Calculated properties

With LDA, we obtain for Co4RhNi [P-6m2] a wavenumber of the lowest-lying optical phonon at the Brillouin zone centre (negative if imaginary) of 83.68 1/cm.

Calculations on orthorhombic CaSO [Imm2] with PBEsol yield a wavenumber of the lowest-lying optical phonon at the Brillouin zone centre (negative if imaginary) of -41.33 1/cm, a mean high-frequency relative permittivity of 4.605 and an isotropically averaged refractive index n(λ → ∞) of 2.146.

Calculations on cubic InCuAgY [F-43m] with WC yield a wavenumber of the lowest-lying optical phonon at the Brillouin zone centre (negative if imaginary) of 100.8 1/cm.

Calculations on a 2D sheet of NbS2 with PBEsol yield a wavenumber of the lowest-lying optical phonon at the Brillouin zone centre (negative if imaginary) of 228.7 1/cm.

With PBEsol, we obtain for rhombohedral ZnNi2RhSc4 [R-3m] a wavenumber of the lowest-lying optical phonon at the Brillouin zone centre (negative if imaginary) of 93.07 1/cm.

With PET-OMat-S (machine-learned potential), we obtain for CoIr2In3 [P-3m1] a wavenumber of the lowest-lying optical phonon at the Brillouin zone centre (negative if imaginary) of 82.70 1/cm.

With PBEsol, we obtain for tetragonal AlCd2LiSe4 [I-4] a wavenumber of the lowest-lying optical phonon at the Brillouin zone centre (negative if imaginary) of 48.81 1/cm, a mean high-frequency relative permittivity of 6.187 and an isotropically averaged refractive index n(λ → ∞) of 2.487.

With PET-OMat-S (machine-learned potential), we obtain for cubic Ir3ZrB [Pm-3m] a wavenumber of the lowest-lying optical phonon at the Brillouin zone centre (negative if imaginary) of 60.27 1/cm.